First-principles data

formula, symmetry, case, method, remark, result
USb2O6, C2/m, -, r2SCAN+D3(BJ), -, orientationally averaged effective hole mass (harmonic average) 0.944 m₀
β-InSe, P6_3/mmc, "substitutional iron on the indium site, 1 in 16", MACE-MPA-0+D3(BJ) (machine-learned potential), -, ΔE_sub 1.71 eV
Ti3Ta2Nb2N7, Cm, "neutral vacancy on the tantalum sublattice (site 1 of 2), 42-atom cell, from the pure elements", HSE, doubtful: it includes the strain energy of another functional's geometry, ΔE_f 2.81 eV
ordered Ga0.5Al0.5P0.5As0.5, P3m1, "(11-20) facet, 5.9 Å film", MS2, -, ionization potential 5.71 eV
Ag2CuIn, C2/m, -, r²SCAN, -, lattice parameter a 5.662 angstrom; b-axis length 5.688 angstrom; unit cell dimension c 4.195 angstrom; volumetric mass density 9.689 g/cm^3; mean NN distance 2.831 angstrom; mean In–neighbor distance (12 nearest neighbors) 2.881 angstrom
InSe2, -, "neutral vacancy on the selenium sublattice (next to 3 In) in a sheet, 24-atom cell", HSE, doubtful, ionization potential 6.43 eV
SrMgCu2Zn2, P-3m1, "(11-20) facet, 4.3 Å film", TM, doubtful: it includes the strain energy of another functional's geometry, surface formation energy 1.15 J m-2
Pb3SnS4, P2_1/m, "(0 1 0) facet, 4.1 Å film", GGA-PBEsol, -, calculated band gap 1.53 eV
InAlBSb3, Cm, "(010) surface, 4.2 Å film", DFT-LDA, -, CBM depth below vacuum 3.92 eV
CaZnIn, P-62m, -, HSE, -, calculated band gap 0.00 eV
Ta4AlC3, P63/mmc, "Pd substituting for Ta (6-fold site), 3.12% Pd", GGA-PBEsol, -, D(E) averaged from about 0.4 eV below to about 0.4 eV above E_F 0.309 states/eV per atom
RaMn2O3, C2/m, -, DFT-LDA, -, maximum local spin moment 4.093 Bohr magnetons
ZrAg5, C2/m, "(1 0 0) facet, 13.1 Å film", GGA-PBEsol, -, D(E) averaged from about 0.2 eV below to about 0.2 eV above E_F 0.548 states/eV per atom
LaIr2GeSi, I4mm, "neutral Ge vacancy, 25-atom cell", r2SCAN+SOC, -, D(E) averaged from about 0.4 eV below to about 0.4 eV above E_F 0.418 states/eV per atom
Ag3Te, I4/mmm, "(1 0 0) facet, 4.3 Å film", r²SCAN, -, ionization potential 4.16 eV
KHBr2, I4/mcm, "substitutional selenium on the bromine site, 1 in 16", HSE12s, -, calculated largest eigenvalue gap in the neighborhood of the Fermi level 3.387 eV; calculated HOMO-LUMO gap 1.521 eV; net spin magnetisation per cell 1 Bohr magnetons; maximum local spin moment 0.140 Bohr magnetons
TiNb2Si2, P4/mbm, "(1 0 1) facet, 9.2 Å film", r²SCAN, -, surface formation energy 2.76 J m-2
SrWO3, Imma, -, GGA-PBEsol, -, calculated band gap 0.00 eV
Pd5Zn, P-62m, "(10-10) facet, 16.3 Å film", HSE, -, work function Φ 4.68 eV
ordered In0.2Al0.8As0.8Sb0.2, R3m, "neutral copper interstitial, 40-atom cell", SCAN0, doubtful, net spin magnetisation per cell 0.250 Bohr magnetons; maximum local spin moment 0.044 Bohr magnetons
Au2BrI, -, sheet, r²SCAN, doubtful, CBM depth below vacuum 2.85 eV
ordered PbS0.4Se0.2Te0.4, Imm2, "(0 1 0) facet, 12.4 Å film", HSE, -, calculated band gap 1.62 eV
Hf2Ni2AlSb, I-42d, "(010) surface, 10.5 Å film", r²SCAN, -, ionization potential 4.08 eV
Ag9Cu, P4/mmm, "(1 1 0) facet, 8.1 Å film", PET-OMAD-S (machine-learned potential), -, surface formation energy 1.18 J m-2
IrNi6Ag5, Immm, -, GGA-PBEsol, -, D(E) averaged from about 0.4 eV below to about 0.4 eV above E_F 1.280 states/eV per atom; spin polarization near the Fermi level -28.38 %; maximum local spin moment 0.518 Bohr magnetons
ordered SnSSe0.75Te0.25, Pm, -, r²SCAN, -, D(E) averaged from about 0.4 eV below to about 0.4 eV above E_F 0.082 states/eV per atom
LaNiSiN, P4/nmm, "(1 0 0) facet, 9.5 Å film", DFT-LDA, -, work function Φ 3.24 eV
BaGaAl, P-6m2, "(11-20) surface, 13.3 Å film", GGA-PBEsol, -, D(E) averaged from about 0.2 eV below to about 0.2 eV above E_F 0.796 states/eV per atom
Mg2IrSi2, P4/mbm, "(1 0 0) facet, 9.3 Å film", r2SCAN+SOC, -, work function Φ 3.96 eV
LaSeO3F, P2_1/m, "(0 1 0) facet, 3.7 Å film", HSE, -, surface formation energy 0.46 J m-2
Fe7GaAl4, P-3m1, "(10-10) surface, 10.5 Å film", GGA-PBEsol, -, net magnetic moment μ 1.13 Bohr magnetons per atom
LaPdAuGe2, -, "(100)-oriented film, about 9 Å thick (on the ordered crystal's own axes)", DFT-LDA, -, D(E) averaged from about 0.2 eV below to about 0.2 eV above E_F 0.646 states/eV per atom